First-principles data

LDA predicts that A15 Nb₃Sb (-3.6% biaxial strain in the (001) plane) has a lowest optical phonon at the zone centre (negative if imaginary) of 113.8 cm⁻¹. LDA gives Ag2CuAl9 in P4/mmm a density of states within about 0.4 eV of the Fermi level of 0.363 states/eV per atom. PET-OMAD-S (machine-learned potential) gives L12 Cu₃Au in Pm3̄m (remark: without LO-TO splitting) a top optical phonon of 218 cm-1. revTPSS predicts that DyNbS4 in I-4m2 (at 3 GPa) has a spin polarisation near the Fermi level of -91.19 % and a largest spin moment on one atom of 4.641 μB. PBE0@PBE gives HfSi₂C₃ in Cmc2₁ a theoretical band gap of 1.44 eV. PBE+D3(BJ) gives GeSi₂N₄ in Cc a mean electron mass of 0.49 m_e. PET-OMAD-S+D3(BJ) (machine-learned potential) gives KAuZrS₃ in Cmcm a shear modulus (Hill average) of 29.67 GPa, a Young's modulus (Hill average) of 73.81 GPa, a Poisson's ratio (Hill average) of 0.244, a longitudinal speed of sound in a polycrystal of 3.929 km/s, a transverse speed of sound in a polycrystal of 2.286 km/s and an elastic Debye temperature of 275.2 K. PET-OMat-S (machine-learned potential) gives Sr₂TiFeO₆ in Fm3̄m (+1.5% uniaxial strain along [110]) a volume of 12.2 Å³/atom.